According to ωB97M-V/SMD//B3LYP-D4, Si-Si scission by HF2⁻(aq) (Si model cluster: Si(SiH3)3-SiH3) (3 further explicit waters, etchant at 1 mol/L, associative path) (remark: this method missed its lab check) has a maximum Gibbs energy rise from the reactants or any minimum to a later transition state at 25 °C of 129.9 kJ/mol, a decadic logarithm of the Eyring–Polanyi rate per bond in s⁻¹ at 25 °C with etchant at 1 mol dm⁻³ of -10.0 and a base-10 logarithm of the second-order rate constant per bond in L/(mol·s) from the Eyring equation at 25 °C and infinite dilution of -10.0.
At the PBE0-D3(BJ)/SMD//B3LYP-D4 level, aqueous Al-O scission with OH⁻ as the etching species (Al(OH)F(H2O)-OAl(OH)2(H2O) cluster for Al2O3) (3 further explicit waters, etchant at 1 mol/L, hydrolysis) (remark: this method missed its lab check; the metal has fewer neighbors than in many solids, so may react far more easily than its film; the metal may hold too few waters; ωB97M-V's barriers on metals are below measured ones; forms with a further bridge, which can be much lower, were left out) shows a maximum Gibbs energy rise from the reactants or any minimum to a later transition state at 25 °C of 32.7 kJ/mol and a decadic logarithm of the Eyring–Polanyi rate per bond in s⁻¹ at 25 °C with etchant at 1 mol dm⁻³ of 7.1.